rhombohedral MgTiO2 (No. 160) was studied in r²SCANh, where its calculated least direct gap equals 2.28 eV, its density equals 4.64 g/cm³ and its energy above competing phases equals 108 meV/atom.
Within HSE06, cubic LiTl2InF6 (No. 225) is found to have a calculated least direct gap of 5.07 eV.
Within r2SCAN, tetragonal MnFeTe2 (No. 115) is found to have a calculated least direct gap of 0.51 eV.
Within HSE06, CsLiTe (P4/nmm) is found to have a calculated least direct gap of 3.14 eV.